Within r²SCAN, Fe7B3 (space group P63mc) is found to have a total magnetic moment per atom of 1.61 μB per atom.